Within r²SCAN, YScW₂C₃ [Cm] is found to have an interband ε_2 at 0.5 eV of 47, an interband ε_2 at 0.75 eV of 41, an interband ε_2 at 1 eV of 37, an interband ε_2 at 1.25 eV of 29, an interband ε_2 at 1.5 eV of 23 and an interband ε_2 at 2 eV of 14. Mg₇Ni₂In₂ [Immm] was studied in r²SCAN (remark: metallic, and in good metals electrons carry most of the heat), where its B/G ratio equals 1.94, its longitudinal sound velocity equals 4.86 km s⁻¹, its transverse speed of sound equals 2.69 km s⁻¹, its Debye velocity equals 3.00 km s⁻¹, its Debye temp. equals 333 K and its κ_min equals 0.79 W/(m·K). Within r²SCAN+rVV10, C₄H₄N₄Cl₂ [P2₁/c] is found to have a formation energy of -0.15 eV per atom. AgFeSi₂O₆ [C2/c] was studied in r²SCAN+U, where its electron effective mass for density of states calculations equals 21 mₑ, its effective density of states in the conduction band at 300 K equals 2.4e+21 per cm³, its splitting between the lowest CB and the next like-spin CB equals 0.00 eV, its effective mass (holes) equals 7.9 mₑ, its m_dh* equals 12 mₑ and its N_v at 300 K equals 1.1e+21 per cm³. Within r²SCAN, Sr₂In₇Ga [P4̄m2] is found to have a magnitude of e²qQ/h at the Ga site of 24.8 MHz and a max. NQR freq. (Ga) of 12.4 MHz. Hf₂WCr₃ [R3̄m] was studied in r²SCAN, where its EFG tensor eigenvalue V_zz for Hf equals 4.07 ×10²¹ V/m², its Hf quadrupolar asymmetry parameter η_Q equals 0.26, its magnitude of e²qQ/h at the Hf site equals 332 MHz, its max. NQR freq. (Hf) equals 70.6 MHz, its EFG tensor eigenvalue V_zz for Cr equals -2.25 ×10²¹ V/m² and its Cr quadrupolar asymmetry parameter η_Q equals 0.13. Within r²SCAN+rVV10, C₇H₈N₂O [P2₁] is found to have an occupation n_2p per N atom of 4.0 and a DOS-weighted average of E − E_VBM over occupied N 2p states of -5.61 eV. Within r²SCAN, LaCeVN₄ [Cmcm] is found to have an abs. cross section per particle volume (small sphere in water, 400–700 nm) of 12 μm²/μm³ and an abs. cross section per particle volume (small sphere in water, 700–1350 nm) of 3.3 μm²/μm³. Within r²SCAN, NbCuGa [I4/mmm] is found to have a magnitude of e²qQ/h at the Cu site of 10.6 MHz, a max. NQR freq. (Cu) of 5.37 MHz, an EFG tensor eigenvalue V_zz for Ga of 1.36 ×10²¹ V/m², a Ga quadrupolar asymmetry parameter η_Q of 0.00, a magnitude of e²qQ/h at the Ga site of 5.62 MHz and a max. NQR freq. (Ga) of 2.81 MHz. Co2Zn [Cmcm] was studied in r²SCAN, where its net magnetization equals 0.00 μ_B/atom. ScPt₂In₇ [I4/mmm] was studied in r²SCAN, where its interband ε_2 at 0.5 eV equals 63, its interband ε_2 at 0.75 eV equals 39, its interband ε_2 at 1 eV equals 35, its interband ε_2 at 1.25 eV equals 29, its interband ε_2 at 1.5 eV equals 28 and its interband ε_2 at 2 eV equals 27. Within r²SCAN, V [Fddd] is found to have an average Bader volume per V atom of 13.4 Å^3.